First-principles data

With r²SCAN, we obtain for Pt₂Nb in Immm, No. 71 (biaxial ε_∥ = +1.6%, (001) plane) a largest Nb–ligand distance in the first coordination shell of 2.852 Å and an ε_⊥ (normal to the (001) plane) of -1.184 %. With r²SCAN, we obtain for ordered Ta₀.₅Nb₀.₅Mo₄ in Cmmm, No. 65 a largest Nb–ligand distance in the first coordination shell of 2.787 Å. With r²SCAN, we obtain for R-Nb2O5 in C2/m (-2% uniaxial strain along [010]) a largest Nb–ligand distance in the first coordination shell of 2.226 Å and a mean transverse normal strain of 0.641 %. Calculations on LiAuNb in Cmme, No. 67 (at 6 GPa) with r²SCAN yield a largest Nb–ligand distance in the first coordination shell of 3.008 Å and a ΔV/V_0 of -9.099 %.